r2SCAN on r2SCAN+rVV10 geometries predicts that a vacuum-separated HfO2 (101) slab containing 6 cation planes and constructed from the tetragonal structure (space group P42/nmc) (indexed on a 3.6 × 3.6 × 5.2 Å cell, with 2 H2O taken up on each face, doped with 2 Gd for Hf and 1 O vacancy per 45 Å² cell, dopants in the outermost cation layer at the face with the lower vacuum level before doping) (remark: not checked against measurements; includes the doped film's leaving its phase) has a solution energy with chemical potentials set by bixbyite-type Gd2O3 and m-HfO2 of -0.849 eV per Gd.

PBEsol on r2SCAN+rVV10 geometries gives a free-standing (001) slab of monoclinic (P21/c) Hf0.5Zr0.5O2 with 6 cation layers (layer-ordered Hf/Zr, (2×1) surface cell, no adsorbates, 2 Gd on Hf sites with 1 O vacancy per 53 Å² cell, dopants in the middle layers) (remark: not checked against measurements) a solution energy with chemical potentials set by bixbyite-type Gd2O3 and m-HfO2 of 0.492 eV per Gd.